Calculated properties

interstitial H near the interface of nitrided SiO2 on 4H-SiC(11-20) (5.3 Å into the 4H-SiC from interface 2, bonded to 1 C + 1 Si at charge +1, bonded to 4 Si at charge -1) was studied in HSE06 (remark: one site in one model; a metastable level; this method missed its lab check), where its trap energy ET − EV for the +1/0 transition, with EV of 4H-SiC equals 2.42 eV, its thermodynamic charge-transition level ε(+1/0) below the conduction-band minimum of 4H-SiC equals 0.71 eV, its +1/0 CTL referenced to the VBM of amorphous SiO2 equals 5.02 eV and its conduction band minimum of amorphous SiO2 minus the (+1/0) charge transition level equals 2.45 eV. an O vacancy near the interface of Al2O3 on 4H-SiC(0001) (1.8 Å into the amorphous Al2O3 from interface 2, the C face, (000-1), of 4H-SiC against Al2O3, at a site bonded to 3 Al) was studied in TASK (remark: one site in one model; the glass itself may hold the carrier; the same calculation in HSE06 missed its lab check), where its trap energy ET − EV for the +1/0 transition, with EV of 4H-SiC equals 0.61 eV and its trap energy ET − EV for the 0/-1 transition, with EV of 4H-SiC equals 2.35 eV.